Formula & Symmetry & Case & Method & Highest spin magnetic moment among all atomic sites [μB] \\
\hline
tetragonal Ga2Co3Fe (110) & P4/mmm, no. 123 & 8.0 Å film & HSE12s & 3.426 \\